First-principles data

## reaction Ru(tmm)(CO)3* → Ru(CH2C(CH)CH2)(CO)3* + H* on Ru(0001) precovered with 3.1 tmm per nm², 1.59 nm² cell, tmm: trimethylenemethane
harmonic transition-state theory on optB88-vdW//rev-vdW-DF2 results
remark: the same calculation in rev-vdW-DF2 missed its lab check on clean surfaces' barriers; may be too fast, as any rise to the separated fragments isn't counted
200 °C forward rate constant, log10(k/s⁻¹): -3.4
300 °C forward rate constant, log10(k/s⁻¹): -1.0
400 °C forward rate constant, log10(k/s⁻¹): 0.7
log10 of the probability of reaction per impinging gas molecule at 300 °C, provided the layer does not block it: -12.7

## surface reaction BH₃_ads → BH₂_ads + H_ads on Mo(110) with 10.7 × 10¹⁴ cm⁻² of preadsorbed F, 1.12 nm² cell
harmonic transition-state theory on optB88-vdW//rev-vdW-DF2 results
remark: the same calculation in rev-vdW-DF2 missed its lab check on clean surfaces' barriers; the layer rearranges into a higher form than its reference, and a lower one may exist; the layer has a lower arrangement that the search missed
200 °C forward rate constant, log10(k/s⁻¹): 11.7
300 °C forward rate constant, log10(k/s⁻¹): 11.9
400 °C forward rate constant, log10(k/s⁻¹): 12.1
log₁₀(k_−1/s⁻¹), reverse step, per site with θ = 1 for each reacting adsorbate, T = 300 °C: 9.1